| Compound | Space group | System | Theory | Calculated direct band gap [eV] |
|---|---|---|---|---|
| ordered CsCuClI₀.₅Br₀.₅ | Amm2, orthorhombic | uniaxial [001] strain of +1.5% | optPBE-vdW | 1.654 |